Calculated properties

r2SCAN run on As2 Hf4 P1 Sb1 (space group P-6m2) finished: hafnium 5d density of states at the Fermi energy per eV per hafnium atom = 0.41, antimony 5s density of states at the Fermi energy per eV per antimony atom = 0.010, antimony 5p density of states at the Fermi energy per eV per antimony atom = 0.054, arsenic 4s density of states at the Fermi energy per eV per arsenic atom = 0.002, arsenic 4p density of states at the Fermi energy per eV per arsenic atom = 0.037, phosphorus 3p density of states at the Fermi energy per eV per phosphorus atom = 0.039
r2SCAN run on Ba1 Cu1 Pd1 Sn2 (space group I-4m2) finished: barium 5d density of states at the Fermi energy per eV per barium atom = 0.63, palladium 4d density of states at the Fermi energy per eV per palladium atom = 0.29, copper 3d density of states at the Fermi energy per eV per copper atom = 0.13, tin 5s density of states at the Fermi energy per eV per tin atom = 0.053, tin 5p density of states at the Fermi energy per eV per tin atom = 0.62
r2SCAN run on C2 Ga2 Nb1 V3 (space group P3m1) finished: niobium 4d density of states at the Fermi energy per eV per niobium atom = 0.63, vanadium 3d density of states at the Fermi energy per eV per vanadium atom = 1.16, gallium 4s density of states at the Fermi energy per eV per gallium atom = 0.003, gallium 4p density of states at the Fermi energy per eV per gallium atom = 0.15, carbon 2p density of states at the Fermi energy per eV per carbon atom = 0.054
r2SCAN run on C3 Ga3 Ta4 V2 (space group C2/c) finished: tantalum 5d density of states at the Fermi energy per eV per tantalum atom = 0.61, vanadium 3d density of states at the Fermi energy per eV per vanadium atom = 1.31, gallium 4s density of states at the Fermi energy per eV per gallium atom = 0.007, gallium 4p density of states at the Fermi energy per eV per gallium atom = 0.14, carbon 2p density of states at the Fermi energy per eV per carbon atom = 0.058
r2SCAN run on Fe14 Ge1 Zn1 (space group Cmmm) finished: iron 3d density of states at the Fermi energy per eV per iron atom = 0.43, zinc 3d density of states at the Fermi energy per eV per zinc atom = 0.013, germanium 4s density of states at the Fermi energy per eV per germanium atom = 0.046, germanium 4p density of states at the Fermi energy per eV per germanium atom = 0.23
r2SCAN run on La1 P2 Pd2 (space group P4/nmm) finished: lanthanum 5d density of states at the Fermi energy per eV per lanthanum atom = 0.25, lanthanum 4f density of states at the Fermi energy per eV per lanthanum atom = 0.075, palladium 4d density of states at the Fermi energy per eV per palladium atom = 0.23, phosphorus 3p density of states at the Fermi energy per eV per phosphorus atom = 0.28
r2SCAN run on In6 Pd3 Sr2 (space group P-62m) finished: strontium 4d density of states at the Fermi energy per eV per strontium atom = 0.33, palladium 4d density of states at the Fermi energy per eV per palladium atom = 0.18, indium 5s density of states at the Fermi energy per eV per indium atom = 0.056, indium 5p density of states at the Fermi energy per eV per indium atom = 0.44
r2SCAN run on Mo1 Sb2 Se1 (space group P2_1/c) finished: molybdenum 4d density of states at the Fermi energy per eV per molybdenum atom = 0.41, antimony 5s density of states at the Fermi energy per eV per antimony atom = 0.019, antimony 5p density of states at the Fermi energy per eV per antimony atom = 0.16, selenium 4p density of states at the Fermi energy per eV per selenium atom = 0.061
r2SCAN run on NiPdCuAl (space group F-43m) finished: nickel 3d density of states at the Fermi energy per eV per nickel atom = 0.80, palladium 4d density of states at the Fermi energy per eV per palladium atom = 0.31, copper 3d density of states at the Fermi energy per eV per copper atom = 0.11, aluminum 3p density of states at the Fermi energy per eV per aluminum atom = 0.46
r2SCAN run on Bi1 Cs2 Tl3 (space group C2/c) finished: thallium 6s density of states at the Fermi energy per eV per thallium atom = 0.032, thallium 6p density of states at the Fermi energy per eV per thallium atom = 0.40, bismuth 6s density of states at the Fermi energy per eV per bismuth atom = 0.009, bismuth 6p density of states at the Fermi energy per eV per bismuth atom = 0.80
r2SCAN run on Ag9 Pd4 Sc11 (space group Cmmm) finished: scandium 3d density of states at the Fermi energy per eV per scandium atom = 0.98, palladium 4d density of states at the Fermi energy per eV per palladium atom = 0.093, silver 4d density of states at the Fermi energy per eV per silver atom = 0.062
r2SCAN run on Co2 Fe1 Sc8 (space group C2/m) finished: scandium 3d density of states at the Fermi energy per eV per scandium atom = 0.95, iron 3d density of states at the Fermi energy per eV per iron atom = 0.44, cobalt 3d density of states at the Fermi energy per eV per cobalt atom = 0.75
r2SCAN run on TaNb2Mo (space group I4/mmm) finished: tantalum 5d density of states at the Fermi energy per eV per tantalum atom = 0.83, niobium 4d density of states at the Fermi energy per eV per niobium atom = 0.97, molybdenum 4d density of states at the Fermi energy per eV per molybdenum atom = 0.91
r2SCAN run on NiCu (space group Pmmn) finished: nickel 3d density of states at the Fermi energy per eV per nickel atom = 1.43, copper 3d density of states at the Fermi energy per eV per copper atom = 0.15
r2SCAN run on Ga1 Pd2 Sr2 Zn1 (space group Ibam) finished: strontium 4d density of states at the Fermi energy per eV per strontium atom = 0.58, palladium 4d density of states at the Fermi energy per eV per palladium atom = 0.17, zinc 3d density of states at the Fermi energy per eV per zinc atom = 0.007, gallium 4s density of states at the Fermi energy per eV per gallium atom = 0.067, gallium 4p density of states at the Fermi energy per eV per gallium atom = 0.75
r2SCAN run on B4 Co4 La1 Y1 (space group P4/mmm) finished: lanthanum 5d density of states at the Fermi energy per eV per lanthanum atom = 0.59, lanthanum 4f density of states at the Fermi energy per eV per lanthanum atom = 0.11, yttrium 4d density of states at the Fermi energy per eV per yttrium atom = 0.46, cobalt 3d density of states at the Fermi energy per eV per cobalt atom = 0.44, boron 2p density of states at the Fermi energy per eV per boron atom = 0.17
r2SCAN run on CaCuP2 (space group Cmcm) finished: calcium 3d density of states at the Fermi energy per eV per calcium atom = 0.11, copper 3d density of states at the Fermi energy per eV per copper atom = 0.13, phosphorus 3p density of states at the Fermi energy per eV per phosphorus atom = 0.31
r2SCAN run on TaNiRuRh (space group Pmmm) finished: tantalum 5d density of states at the Fermi energy per eV per tantalum atom = 0.23, nickel 3d density of states at the Fermi energy per eV per nickel atom = 0.71, ruthenium 4d density of states at the Fermi energy per eV per ruthenium atom = 0.99, rhodium 4d density of states at the Fermi energy per eV per rhodium atom = 0.80
r2SCAN run on Ga1 Si2 Sr2 (space group C2/m) finished: strontium 4d density of states at the Fermi energy per eV per strontium atom = 0.36, gallium 4s density of states at the Fermi energy per eV per gallium atom = 0.075, gallium 4p density of states at the Fermi energy per eV per gallium atom = 0.27, silicon 3p density of states at the Fermi energy per eV per silicon atom = 0.26
r2SCAN run on Al5 Pd1 Rh4 (space group P4/mmm) finished: rhodium 4d density of states at the Fermi energy per eV per rhodium atom = 0.29, palladium 4d density of states at the Fermi energy per eV per palladium atom = 0.23, aluminum 3p density of states at the Fermi energy per eV per aluminum atom = 0.14
r2SCAN run on RbMnZrS3 (space group Cmcm) finished: manganese 3d density of states at the Fermi energy per eV per manganese atom = 0.29, zirconium 4d density of states at the Fermi energy per eV per zirconium atom = 0.77, sulfur 3p density of states at the Fermi energy per eV per sulfur atom = 0.049
r2SCAN run on Ag2InGa3 (space group R-3m) finished: silver 4d density of states at the Fermi energy per eV per silver atom = 0.059, indium 5s density of states at the Fermi energy per eV per indium atom = 0.11, indium 5p density of states at the Fermi energy per eV per indium atom = 0.23, gallium 4s density of states at the Fermi energy per eV per gallium atom = 0.13, gallium 4p density of states at the Fermi energy per eV per gallium atom = 0.28
r2SCAN+rVV10 run on Cu1 Mo6 Te6 (space group C2) finished: copper 3d density of states at the Fermi energy per eV per copper atom = 0.22, molybdenum 4d density of states at the Fermi energy per eV per molybdenum atom = 0.29, tellurium 5s density of states at the Fermi energy per eV per tellurium atom = 0.004, tellurium 5p density of states at the Fermi energy per eV per tellurium atom = 0.32
r2SCAN run on Al1 Ba2 Pt2 (space group C2/c) finished: barium 5d density of states at the Fermi energy per eV per barium atom = 0.22, platinum 5d density of states at the Fermi energy per eV per platinum atom = 0.095, aluminum 3p density of states at the Fermi energy per eV per aluminum atom = 0.37
r2SCAN run on PbO2 (space group Pnma) finished: lead 6s density of states at the Fermi energy per eV per lead atom = 0.00, lead 6p density of states at the Fermi energy per eV per lead atom = 0.00, oxygen 2p density of states at the Fermi energy per eV per oxygen atom = 0.022
r2SCAN run on Pa6C5H (space group C2/m) finished: protactinium 6d density of states at the Fermi energy per eV per protactinium atom = 0.38, protactinium 5f density of states at the Fermi energy per eV per protactinium atom = 0.75, carbon 2p density of states at the Fermi energy per eV per carbon atom = 0.070, hydrogen 1s density of states at the Fermi energy per eV per hydrogen atom = 0.004
r2SCAN run on La2 P1 Pt6 (space group C2/m) finished: lanthanum 5d density of states at the Fermi energy per eV per lanthanum atom = 0.23, lanthanum 4f density of states at the Fermi energy per eV per lanthanum atom = 0.033, platinum 5d density of states at the Fermi energy per eV per platinum atom = 0.22, phosphorus 3p density of states at the Fermi energy per eV per phosphorus atom = 0.34
r2SCAN run on Ni12 P7 U2 (space group P-6) finished: uranium 6d density of states at the Fermi energy per eV per uranium atom = 0.43, uranium 5f density of states at the Fermi energy per eV per uranium atom = 1.78, nickel 3d density of states at the Fermi energy per eV per nickel atom = 0.60, phosphorus 3p density of states at the Fermi energy per eV per phosphorus atom = 0.29
r2SCAN run on N4 V1 Zr4 (space group I4/m) finished: zirconium 4d density of states at the Fermi energy per eV per zirconium atom = 0.23, vanadium 3d density of states at the Fermi energy per eV per vanadium atom = 0.38, nitrogen 2p density of states at the Fermi energy per eV per nitrogen atom = 0.054
r2SCAN run on Ga1 La4 Rh2 (space group Cc) finished: lanthanum 5d density of states at the Fermi energy per eV per lanthanum atom = 0.86, lanthanum 4f density of states at the Fermi energy per eV per lanthanum atom = 0.091, rhodium 4d density of states at the Fermi energy per eV per rhodium atom = 0.24, gallium 4s density of states at the Fermi energy per eV per gallium atom = 0.025, gallium 4p density of states at the Fermi energy per eV per gallium atom = 0.58
r2SCAN run on Co2 Sc2 Ti1 (space group Immm) finished: scandium 3d density of states at the Fermi energy per eV per scandium atom = 0.46, titanium 3d density of states at the Fermi energy per eV per titanium atom = 0.89, cobalt 3d density of states at the Fermi energy per eV per cobalt atom = 0.36
r2SCAN run on Ir1 Rh6 V2 (space group C2/m) finished: vanadium 3d density of states at the Fermi energy per eV per vanadium atom = 1.11, rhodium 4d density of states at the Fermi energy per eV per rhodium atom = 0.84, iridium 5d density of states at the Fermi energy per eV per iridium atom = 0.81